Within DFT (PBE), the Na3As-type Rb3As(0001) surface (space group P63/mmc) (21.8 Å film) is found to have a ⟨d_NN⟩ of 3.598 Å, a slab thickness between the outermost nuclei of 20.16 Å and a shortest interatomic distance of 3.565 Å.

Ta6NbC7 (space group Immm) was studied in r2SCAN meta-GGA, where its density of states within about 0.4 eV of the Fermi energy equals 0.307 states/eV per atom.

Within PBEsol+D3(BJ), NaAgAu2F8 (space group I422) is found to have a computed bandgap energy of 0.89 eV.

Bi2Sb4Se3Te6 (space group C2/m) was studied in PBE+D3(BJ), where its cell parameter a equals 21.97 Å, its unit-cell parameter b equals 4.224 Å, its cell length c equals 10.97 Å, its crystal density equals 6.947 g/cm^3, its ⟨d_NN⟩ equals 2.993 Å and its angle between the a and c axes of the conventional cell equals 116.4 deg.

Within r2SCAN meta-GGA, a (010) slab of zuktamrurite (FeP2) (16.9 Å film) (remark: doubtful) is found to have an E_surf of 1.82 J/m^2.

ordered MgTe0.25S0.75 (space group Pm-3m) was studied in DFT (PBEsol), where its crystal density equals 3.386 g/cm^3, its ⟨d_NN⟩ equals 2.700 Å, its cell parameter a equals 5.400 Å, its mean interatomic distance between tellurium and its 6 nearest neighbouring atoms equals 2.700 Å and its mean interatomic distance between sulfur and its 6 nearest neighbouring atoms equals 2.700 Å.

LaNdB8C4 (space group I4/mmm) was studied in DFT-LDA (remark: not the ground state), where its crystal density equals 5.511 g/cm^3, its ⟨d_NN⟩ equals 1.748 Å, its cell parameter a equals 5.844 Å, its cell length c equals 7.370 Å, its mean interatomic distance between lanthanum and its 24 nearest neighbouring atoms equals 2.926 Å and its mean interatomic distance between neodymium and its 24 nearest neighbouring atoms equals 2.926 Å.

Within DFT (PBE), the VNbO4(100) surface (space group Imm2) (8.0 Å film) is found to have a ⟨d_NN⟩ of 1.853 Å, a slab thickness between the outermost nuclei of 6.387 Å and a shortest interatomic distance of 1.785 Å.

Within DFT (PBEsol), a neutral H interstitial in α-Ta2C (space group P-3m1) (27-atom cell) is found to have a displacement d_max of the most displaced host atom of 0.071 Å.

A film with its surfaces parallel to the (001) planes of NiSi (about 11 Å thick, with Pd for the outermost Ni) was studied in r2SCAN meta-GGA, where its computed bandgap energy equals 0.00 eV.

Within DFT (PBE), P replacing Si (PSi) (next to 2 C) in Si2CGe (space group Pmm2) (1 in 16) is found to have a cell parameter a of 3.491 Å, a unit-cell parameter b of 3.572 Å, a cell length c of 5.067 Å, a mean dopant-site bond length (CN = 2) of 1.962 Å and an atomic volume change ΔΩ/Ω_0 of -0.188 %.

the V3B4(100) surface (space group Immm) (7.4 Å film) was studied in r2SCAN meta-GGA, where its density of states within about 0.2 eV of the Fermi energy equals 0.391 states/eV per atom.